Computed values

We ran r²SCAN on Al<sub>4</sub>GaPSb<sub>4</sub> (R3m) and found that its lattice constant a is 4.266 Å, its lattice constant c is 52.32 Å, its density is 4.202 g/cm³ and its mean distance to the nearest neighbour is 2.575 Å.

We ran BLYP on Y<sub>3</sub>O<sub>4</sub>Br (P4/mmm) and found that its electron effective mass is 0.45 electron masses.